HSE06 ΔSCF on r²SCAN geometries run on amorphous In-Zn oxide (In:Zn = 2:1), Zn atom (neighbours O at 1.91, 1.93, 1.96 and 2.18 Å; nearest metal Zn at 2.93 Å), defect-free, quenched sample 5 (remark: not checked against measurements; a learned potential made the glass) finished: Zn 2p core-level binding energy shift relative to the Zn average in the defect-free film = -0.12 eV
r²SCAN ΔSCF run on amorphous In-Ga-Zn oxide (In:Ga:Zn = 1:3:2), Zn atom (with a share of the trapped electrons; neighbours O at 1.97, 1.98 and 2.19 Å; nearest metal In at 2.62 Å; 2.77 Å from the defect) at interstitial H (charge -1; as a hydroxyl; nearest metals Zn at 2.4 Å, Ga at 2.4 Å, In at 2.7 Å, Zn at 2.8 Å and Zn at 2.8 Å) (remark: not checked against measurements; a learned potential made the glass; metals trap two of the electrons, and in HSE06 such forms are almost never as stable as charge +1; without the cell's charged background, about 0.2 eV higher per unit of positive charge) finished: Zn 2p core-level binding energy shift relative to the Zn average in the defect-free film = -0.05 eV
LAK ΔSCF on r²SCAN geometries run on low-density amorphous structure of InGaZnO4 at 5.24 grams per cubic centimetre, Zn atom (neighbours O at 1.94, 1.98 and 2.16 Å; H at 1.60 Å; nearest metal Zn at 2.86 Å; 1.6 Å from the defect) at an O vacancy with one H 2.8 Å away (charge -1; as H on metal; the missing O was bonded to 2 Ga and 2 Zn; the metals nearest to the vacant site are Ga at 1.5 Å, Ga at 1.6 Å, Zn at 2.5 Å, Zn at 2.8 Å and Ga at 3.6 Å) (remark: not checked against measurements; a learned potential made the glass; metals trap two of the electrons, and in HSE06 such forms are almost never as stable as charge +1; without the cell's charged background, about 0.2 eV higher per unit of positive charge) finished: Zn 2p core-level binding energy shift relative to the Zn average in the defect-free film = -0.47 eV
r²SCAN ΔSCF run on amorphous In-Ga-Zn oxide (In:Ga:Zn = 1:3:6), Zn atom (neighbours O at 1.92, 1.96, 2.05 and 2.13 Å; nearest metal Zn at 2.59 Å; 3.98 Å from the defect) at interstitial H (charge +1; as a hydroxyl; nearest metals Zn at 2.3 Å, Zn at 2.4 Å, Ga at 2.5 Å, Zn at 2.6 Å and Ga at 2.7 Å) (remark: not checked against measurements; a learned potential made the glass; without the cell's charged background, about 0.2 eV higher per unit of positive charge) finished: Zn 2p core-level binding energy shift relative to the Zn average in the defect-free film = 0.38 eV
HSE06 ΔSCF on r²SCAN geometries run on non-crystalline In-Zn oxide of metal composition In:Zn = 1:3, Zn atom (neighbours O at 1.92, 1.95 and 2.03 Å; H at 1.75 Å; nearest metal Zn at 2.96 Å; 1.75 Å from the defect) at an O vacancy holding one H (charge +1; as H on metal; the missing O was bonded to 4 Zn; nearest metals Zn at 1.9 Å, Zn at 2.0 Å, Zn at 2.1 Å, Zn at 2.7 Å and Zn at 3.4 Å) (remark: not checked against measurements; a learned potential made the glass; without the cell's charged background, about 0.2 eV higher per unit of positive charge) finished: Zn 2p core-level binding energy shift relative to the Zn average in the defect-free film = 0.53 eV
LAK ΔSCF on r²SCAN geometries run on non-crystalline In-Zn oxide of metal composition In:Zn = 1:5, Zn atom (neighbours O at 1.97, 1.98 and 1.99 Å; H at 1.66 Å; nearest metal Zn at 2.80 Å; 1.66 Å from the defect) at interstitial H (charge -1; as H on metal; nearest metals Zn at 1.7 Å, Zn at 1.7 Å, Zn at 2.9 Å, Zn at 3.1 Å and Zn at 3.2 Å) (remark: not checked against measurements; a learned potential made the glass; usually not the lowest form at this charge; without the cell's charged background, about 0.2 eV higher per unit of positive charge) finished: Zn 2p core-level binding energy shift relative to the Zn average in the defect-free film = -0.02 eV
HSE06 ΔSCF on r²SCAN geometries run on amorphous 5:1:6 indium-gallium-zinc oxide, Zn atom (with a share of the trapped electrons; neighbours O at 1.97, 1.98 and 2.06 Å; nearest metal In at 2.60 Å; 1.74 Å from the defect) at an O vacancy (charge 0; the missing O was bonded to 1 In and 2 Zn; nearest metals In at 1.3 Å, Zn at 1.7 Å, Zn at 2.7 Å, Zn at 2.8 Å and Zn at 3.2 Å) (remark: not checked against measurements; a learned potential made the glass; includes a lasting rearrangement of the glass) finished: Zn 2p core-level binding energy shift relative to the Zn average in the defect-free film = 0.12 eV
r²SCAN ΔSCF run on non-crystalline Ga-Zn oxide of metal composition Ga:Zn = 1:5, Zn atom (neighbours O at 1.86, 1.95, 1.96 and 2.10 Å; nearest metal Zn at 2.62 Å; 2.49 Å from the defect) at interstitial H (charge +1; as a hydroxyl; nearest metals Zn at 2.4 Å, Zn at 2.5 Å, Zn at 2.6 Å, Zn at 2.8 Å and Zn at 2.8 Å) (remark: not checked against measurements; a learned potential made the glass; without the cell's charged background, about 0.2 eV higher per unit of positive charge) finished: Zn 2p core-level binding energy shift relative to the Zn average in the defect-free film = -0.33 eV
r²SCAN ΔSCF run on non-crystalline Ga-Zn oxide of metal composition Ga:Zn = 2:1, Zn atom (neighbours O at 1.87, 1.92 and 1.93 Å; nearest metal Ga at 3.01 Å; 2.61 Å from the defect) at an O vacancy (charge +2; the missing O was bonded to 2 Ga and 1 Zn; nearest metals Zn at 2.6 Å, Zn at 3.0 Å, Ga at 3.1 Å, Ga at 3.2 Å and Ga at 3.6 Å) (remark: not checked against measurements; a learned potential made the glass; without the cell's charged background, about 0.2 eV higher per unit of positive charge) finished: Zn 2p core-level binding energy shift relative to the Zn average in the defect-free film = 1.02 eV